Calculated properties

Q: What does r2SCAN give for orthorhombic Ni7Ge4 [Imm2]?
A: The ρ is 8.80 g/cm³, the formation energy ΔE_cp relative to the most competing phases is 26 meV per atom, the E_coh is 4.61 eV per atom and the density of states at the Fermi level is 0.52 per eV per atom.

Task: estimate the r²SCAN+rVV10 result for orthorhombic Sr3Ir [Pnma].
Answer: shear modulus G 15 GPa and Young's modulus (Y) 37 GPa

Q: What does PBEsol give for orthorhombic CaGe [Cmcm]?
A: The ρ is 3.90 g/cm³, the formation energy ΔE_cp relative to the most competing phases is -50 meV per atom and the density of states at the Fermi level is 0.45 per eV per atom.

Task: estimate the r2SCAN result for tetragonal indium metal (In) [I4/mmm] (treated as non-magnetic).
Answer: ρ 7.25 g/cm³, E_coh 2.40 eV per atom and density of states at the Fermi level 0.409 per eV per atom
Experiment gives In (A6, tetragonal, I4/mmm) a density of 7.28 g/cm³ (x-ray). Experiment gives In (I4/mmm) a cohesive energy of 2.52 eV per atom (0 K).